With SevenNet-0 (machine-learned potential), we obtain for Nb incorporated on the Ti sublattice (NbTi) in TiCoAs (Pnma) (1 out of 8) a ΔE$_{sub}$ of 0.82 eV.
With PET-OMat-S (machine-learned potential), we obtain for Ta incorporated on the Hf sublattice (TaHf) in Hf$_{3}$Zr$_{3}$RhSb$_{2}$ (P31m) (1 out of 9) a ΔE$_{sub}$ of 0.69 eV.